DFT results

According to r2SCAN + T-matrix and Boltzmann transport, a H_{i} center in c-BN (charge +1, no free-carrier scattering) (remark: this method missed its lab check on dopants that give free carriers; the defect's scattering is probably a little low; rough, as an atom is too loosely held to be harmonic) has a threshold defect concentration (lowering the lattice thermal conductivity at 300 K by 10%) of 7.8e+18 cm⁻³ and a threshold defect concentration (lowering the lattice thermal conductivity at 300 K by 50%) of 1.4e+20 cm⁻³.
At the HSE06 (partly with r2SCAN force constants) + T-matrix and Boltzmann transport level, H on P's site in zinc-blende BP (F-43m) (neutral, H relaxed off the site) (remark: the same calculation in r2SCAN missed its lab check; from a small supercell, whose images affect the defect strongly) shows a threshold defect concentration (lowering the lattice thermal conductivity at 300 K by 10%) of 1.9e+18 cm⁻³ and a threshold defect concentration (lowering the lattice thermal conductivity at 300 K by 50%) of 2.8e+19 cm⁻³.
According to HSE06 (partly with r2SCAN force constants) + T-matrix and Boltzmann transport, a Zr_{Sn} center in rutile O2Sn (neutral, averaged over directions) (remark: the same calculation in r2SCAN missed its lab check) has a threshold defect concentration (lowering the lattice thermal conductivity at 300 K by 10%) of 1.8e+20 cm⁻³.
At the HSE06 (partly with r2SCAN force constants) + T-matrix and Boltzmann transport level, a Ta_{Zn} center in GaInO4Zn (#160) (ordered model, charge +3, no free-carrier scattering, averaged over directions) (remark: the same calculation in r2SCAN missed its lab check on dopants that give free carriers; the defect's scattering is probably a little low; the real, disordered material conducts heat much less well) shows a threshold defect concentration (lowering the lattice thermal conductivity at 300 K by 10%) of 1.3e+19 cm⁻³ and a threshold defect concentration (lowering the lattice thermal conductivity at 300 K by 50%) of 2.8e+20 cm⁻³.
According to PBEsol (partly with r2SCAN force constants) + T-matrix and Boltzmann transport, an Al_{i} center in AsGa (charge +1, no free-carrier scattering) (remark: the same calculation in r2SCAN missed its lab check on dopants that give free carriers; the defect's scattering is probably a little low) has a threshold defect concentration (lowering the lattice thermal conductivity at 300 K by 10%) of 9.3e+18 cm⁻³ and a threshold defect concentration (lowering the lattice thermal conductivity at 300 K by 50%) of 1.7e+20 cm⁻³.
At the PBEsol (partly with r2SCAN force constants) + T-matrix and Boltzmann transport level, a Ni_{C} center in 3C-CSi (charge +2, Ni relaxed off the site, like an interstitial beside a vacancy, no free-carrier scattering) (remark: the same calculation in r2SCAN missed its lab check on dopants that give free carriers; the defect's scattering is probably a little low; may not be converged in the phonon mesh; from a small supercell, whose images affect the defect strongly) shows a threshold defect concentration (lowering the lattice thermal conductivity at 300 K by 10%) of 1.8e+18 cm⁻³ and a threshold defect concentration (lowering the lattice thermal conductivity at 300 K by 50%) of 3.1e+19 cm⁻³.
According to r2SCAN + T-matrix and Boltzmann transport, an Ag_{Al} center in AlN (charge -2, no free-carrier scattering, averaged over directions) (remark: this method missed its lab check on dopants that give free carriers; the defect's scattering is probably a little low) has a threshold defect concentration (lowering the lattice thermal conductivity at 300 K by 10%) of 2.4e+18 cm⁻³ and a threshold defect concentration (lowering the lattice thermal conductivity at 300 K by 50%) of 4.3e+19 cm⁻³.
According to HSE06 (partly with r2SCAN force constants) + T-matrix and Boltzmann transport, H on N's site in wurtzite GaN (P63mc) (neutral, H relaxed off the site, like an interstitial beside a vacancy, averaged over directions) (remark: the same calculation in r2SCAN missed its lab check; from a small supercell, whose images affect the defect strongly) has a threshold defect concentration (lowering the lattice thermal conductivity at 300 K by 10%) of 3.2e+18 cm⁻³ and a threshold defect concentration (lowering the lattice thermal conductivity at 300 K by 50%) of 4.5e+19 cm⁻³.
According to HSE06 (partly with r2SCAN force constants) + T-matrix and Boltzmann transport, a C_{O} center in tetragonal GeO2 (neutral, averaged over directions) (remark: the same calculation in r2SCAN missed its lab check; the change in the bonds probably reaches beyond the atoms calculated) has a threshold defect concentration (lowering the lattice thermal conductivity at 300 K by 10%) of 7.5e+19 cm⁻³.
According to r2SCAN + T-matrix and Boltzmann transport, a Ga_{Ge} center in Ge (charge -1, no free-carrier scattering) (remark: this method missed its lab check on dopants that give free carriers) has a threshold defect concentration (lowering the lattice thermal conductivity at 300 K by 10%) of 2e+20 cm⁻³.
According to r2SCAN + T-matrix and Boltzmann transport, a Co_{C} center in diamond (C) (charge +1, no free-carrier scattering) (remark: this method missed its lab check on dopants that give free carriers) has a threshold defect concentration (lowering the lattice thermal conductivity at 300 K by 10%) of 1.6e+18 cm⁻³ and a threshold defect concentration (lowering the lattice thermal conductivity at 300 K by 50%) of 2.6e+19 cm⁻³.
At the HSE06 (partly with r2SCAN force constants) + T-matrix and Boltzmann transport level, a H_{O} center in α-Al2O3 (charge +1, no free-carrier scattering, averaged over directions) (remark: the same calculation in r2SCAN missed its lab check on dopants that give free carriers; the defect's scattering is probably a little low) shows a threshold defect concentration (lowering the lattice thermal conductivity at 300 K by 10%) of 1.2e+20 cm⁻³.
According to PBEsol (partly with r2SCAN force constants) + T-matrix and Boltzmann transport, a Cu_{Al} center in AlSb (charge -2, no free-carrier scattering) (remark: the same calculation in r2SCAN missed its lab check on dopants that give free carriers; the defect's scattering is probably a little low) has a threshold defect concentration (lowering the lattice thermal conductivity at 300 K by 10%) of 1.9e+19 cm⁻³ and a threshold defect concentration (lowering the lattice thermal conductivity at 300 K by 50%) of 3.2e+20 cm⁻³.
At the HSE06 (partly with r2SCAN force constants) + T-matrix and Boltzmann transport level, a B_{P} center in InP (charge -2, no free-carrier scattering) (remark: the same calculation in r2SCAN missed its lab check on dopants that give free carriers; the defect's scattering is probably a little low) shows a threshold defect concentration (lowering the lattice thermal conductivity at 300 K by 10%) of 1.2e+19 cm⁻³ and a threshold defect concentration (lowering the lattice thermal conductivity at 300 K by 50%) of 2.1e+20 cm⁻³.
At the PBEsol (partly with r2SCAN force constants) + T-matrix and Boltzmann transport level, a P_{Ga} center in alpha-Ga2O3 (neutral, averaged over directions) (remark: the same calculation in r2SCAN missed its lab check) shows a threshold defect concentration (lowering the lattice thermal conductivity at 300 K by 10%) of 7.8e+19 cm⁻³.
According to HSE06 (partly with r2SCAN force constants) + T-matrix and Boltzmann transport, a Si_{Sb} center in GaSb (charge -1, no free-carrier scattering) (remark: the same calculation in r2SCAN missed its lab check on dopants that give free carriers; the defect's scattering is probably a little low) has a threshold defect concentration (lowering the lattice thermal conductivity at 300 K by 10%) of 2.6e+19 cm⁻³ and a threshold defect concentration (lowering the lattice thermal conductivity at 300 K by 50%) of 3.4e+20 cm⁻³.
At the PBEsol (partly with r2SCAN force constants) + T-matrix and Boltzmann transport level, Be on Si's site in zinc-blende GeSi (F-43m) (ordered model, charge -2, no free-carrier scattering) (remark: the same calculation in r2SCAN missed its lab check on dopants that give free carriers; the change in the bonds probably reaches beyond the atoms calculated; the real, disordered material conducts heat much less well) shows a threshold defect concentration (lowering the lattice thermal conductivity at 300 K by 10%) of 3.3e+19 cm⁻³ and a threshold defect concentration (lowering the lattice thermal conductivity at 300 K by 50%) of 4.2e+20 cm⁻³.
At the r2SCAN + T-matrix and Boltzmann transport level, a Be_{In} center in cubic In2O3 (C2-symmetric In site, charge -1, Be relaxed off the site, no free-carrier scattering) (remark: this method missed its lab check on dopants that give free carriers; the defect's scattering is probably a little low) shows a threshold defect concentration (lowering the lattice thermal conductivity at 300 K by 10%) of 5.5e+19 cm⁻³.
At the HSE06 (partly with r2SCAN force constants) + T-matrix and Boltzmann transport level, a N_{i} center in zinc-blende AsB (charge -1, no free-carrier scattering) (remark: the same calculation in r2SCAN missed its lab check on dopants that give free carriers; from a small supercell, whose images affect the defect strongly; rough, as an atom is too loosely held to be harmonic; rough, as it relaxed to another structure than r2SCAN's; that move may be an artifact of one k-point; rough, as its distortion may be an artifact of one k-point) shows a threshold defect concentration (lowering the lattice thermal conductivity at 300 K by 10%) of 7.5e+17 cm⁻³ and a threshold defect concentration (lowering the lattice thermal conductivity at 300 K by 50%) of 8.1e+18 cm⁻³.
According to PBEsol (partly with r2SCAN force constants) + T-matrix and Boltzmann transport, a Zn_{Be} center in bromellite (BeO) (neutral, averaged over directions) (remark: the same calculation in r2SCAN missed its lab check) has a threshold defect concentration (lowering the lattice thermal conductivity at 300 K by 10%) of 6.8e+18 cm⁻³ and a threshold defect concentration (lowering the lattice thermal conductivity at 300 K by 50%) of 9.2e+19 cm⁻³.
According to r2SCAN + T-matrix and Boltzmann transport, a Mo_{Hf} center in monoclinic HfO2 (charge +2, no free-carrier scattering, averaged over directions) (remark: this method missed its lab check on dopants that give free carriers; the defect's scattering is probably a little low; the host's anharmonic force constants fit less well than usual) has a threshold defect concentration (lowering the lattice thermal conductivity at 300 K by 10%) of 9.3e+19 cm⁻³.
At the HSE06 (partly with r2SCAN force constants) + T-matrix and Boltzmann transport level, a B_{Mg} center in MgO (charge +1, B relaxed off the site, no free-carrier scattering) (remark: the same calculation in r2SCAN missed its lab check on dopants that give free carriers; the defect's scattering is probably a little low) shows a threshold defect concentration (lowering the lattice thermal conductivity at 300 K by 10%) of 2.9e+19 cm⁻³ and a threshold defect concentration (lowering the lattice thermal conductivity at 300 K by 50%) of 4.6e+20 cm⁻³.
At the PBEsol (partly with r2SCAN force constants) + T-matrix and Boltzmann transport level, In on Al's site in zinc-blende AlP (F-43m) (neutral) (remark: the same calculation in r2SCAN missed its lab check) shows a threshold defect concentration (lowering the lattice thermal conductivity at 300 K by 10%) of 2.3e+18 cm⁻³ and a threshold defect concentration (lowering the lattice thermal conductivity at 300 K by 50%) of 8.9e+19 cm⁻³.